First-principles data

With DFT-r2SCAN, we obtain for TiPd5Cu2 (space group Pbam) a real relative permittivity (n² − k²) at 633 nm of -12 and an Im(ε) at 633 nm of 34.

With r2SCAN+U, we obtain for monoclinic BaMn(PO4)2 (space group C2/m) a shear modulus G of 51.6 GPa, a modulus of elasticity in tension of 127 GPa, a Poisson's ratio of 0.23, a mass density of 4.05 g/cc, an incompressibility K of 67.2 GPa and a Ranganathan–Ostoja-Starzewski anisotropy index of 0.72.

With r2SCAN+U, we obtain for monoclinic ZnMnTa2O8 (space group C2) an EFG Vzz (Zn) of 5.53 ×10²¹ V/m², a (Vxx − Vyy)/Vzz at the Zn site of 0.90, an unsigned quadrupole coupling constant (QCC) of Zn of 16.3 MHz and a frequency of the uppermost Zn NQR line of 4.39 MHz.

With DFT-r2SCAN, we obtain for SrNiAs (space group I41md) an abs. cross section per particle volume (small sphere in water, 400–700 nm) of 30 μm²/μm³ and an abs. cross section per particle volume (small sphere in water, 700–1350 nm) of 8.3 μm²/μm³.